{"formula": "monoclinic Nb2Se5", "sg": "C2/m", "xc": "LDA", "remark": "doubtful: it includes the strain energy of another functional's geometry", "heat of formation [eV atom⁻¹]": -0.3}
{"formula": "rhombohedral GaAuBi2", "sg": "R3m", "xc": "HSE06", "heat of formation [eV atom⁻¹]": 0.1}